tetragonal LiNaK₂Te₂ (space group P4̄m2, #115); PET-OMat-S (machine-learned potential) (remark: without LO-TO splitting); highest phonon wavenumber at q = 0 (without LO–TO splitting) 252 cm⁻¹
rhombohedral GaIn₃Se₃S (space group R3m, #160); GAM; calculated lowest direct bandgap 0.683 eV
tetragonal PtZrHf₂ (space group P4/mmm, #123); r²SCAN (remark: doubtful); EPC constant λ 0.639
trigonal Fe₃As₂ (space group P3̄m1, #164); SevenNet-0 (machine-learned potential); bulk modulus K 109 GPa
triclinic PbHgAg₂S₂TeSe (space group P1, #1); BLYP; density of states within about 0.2 eV of the Fermi energy 0.224 states/eV per atom
cubic ZnRuZrSc (space group F4̄3m, #216); r²SCAN (remark: doubtful); mean carrier speed at the Fermi energy 3.748 10⁵ m/s
tetragonal MgZr₂ScN (space group P4/mmm, #123); HISS; density of states within about 0.2 eV of the Fermi energy 0.356 states/eV per atom
rhombohedral GaAgBa₂ (space group R3m, #160); HSE; density of states within about 0.2 eV of the Fermi energy 0.500 states/eV per atom